Crystal, Symmetry, System, Theory, Energy relative to the unstrained structure [meV/atom], Uniaxial stress (tension positive) [GPa]
In2Cu, "Fm-3m, cubic", +1.6% [001] uniaxial strain, PET-OMat-S (machine-learned potential), 0.971, 0.896